Computed values

Formula & System & Functional & Remark & Result \\
\hline
the aqueous cleavage of the Si-N bond of Si(OSi(OH)3)(OH)2-NHSiH3 (a cluster model of nitride with silica on it) by H3PO4 with H3O⁺ & 3 further explicit waters, etchant at 1 mol/L, its parts already together, associative path & ωB97M-V/SMD//B3LYP-D4 & this method missed its lab check & Gibbs energy of the reactant complex relative to the separated reactants (25 °C) 20.6 kJ/mol; Gibbs energy of the first transition state relative to the separated reactants (Si-O forms, 25 °C) 26.0 kJ/mol; Gibbs energy of the intermediate relative to the separated reactants (adduct, 25 °C) 0.1 kJ/mol; Gibbs energy of the second transition state relative to the separated reactants (Si-N breaks, 25 °C) 14.0 kJ/mol; Gibbs energy of the product complex relative to the separated reactants (25 °C) -45.5 kJ/mol \\
dissociation of adsorbed C2H5 into adsorbed CH3CH and H on the Hf/N-terminated HfN(100) surface & - & RPBE//rev-vdW-DF2 & - & activation barrier from the adsorbed reactant 1.51 eV \\